Within HISS, Cu on Hf's site in HfSiO4 (I41/amd) (net spin 2 μB at charge -1 and 1 μB at charge -2) (remark: this method missed its lab check) is found to have a transition level above valence band (-1/-2) of 1.77 eV and a transition level below conduction band (-1/-2) of 6.44 eV.